Calculated properties

The recoil ejection of Hf from the surface of reconstructed bare monoclinic HfO2(001), then sulfur-substituted (S for O, 8.5 per 100 Å²) (kick along the outward normal to the Hf atom, which has 2 Hf-O and 4 Hf-S bonds to the surface and lies 1.38 Å below the highest atom, 1.06 nm² cell at 0 K, one trajectory after a recoil of 14.1 eV) was studied in r2SCAN molecular dynamics (remark: may be off, as the trajectory didn't conserve energy well), where its angle between the HfS2 velocity and the surface normal at the moment of escape equals 28 degrees, its lateral KE of the ejected HfS2 as it comes clear equals 0.14 eV, its internal kinetic energy E_kin,int of HfS2 on clearing the surface equals 0.90 eV, its total kinetic energy of the slab atoms at the moment the HfS2 comes clear equals 2.49 eV and its largest slab-atom displacement at the moment the ejected HfS2 comes clear equals 1.47 Å.